- Cu at the Σ3 (111)[1-10] symmetric tilt grain boundary of bcc Ta, substituting for Ta 1.4 Å from the boundary plane, one solute atom per 0.76 nm²: DFT (r2SCAN) (remark: this method missed its lab check) E_seg relative to a substitutional site in bulk Ta (negative if bound) -0.73 eV